## (112)-oriented In$_{3}$Zr surface (I4/mmm), slab: large
RPBE results
NH$_{3}$ adsorption energy (RPBE): -0.78 eV

## (010)-oriented MgN$_{3}$Zr$_{2}$ surface (Pnma), slab: large
RPBE results
NH$_{3}$ adsorption energy (RPBE): -0.46 eV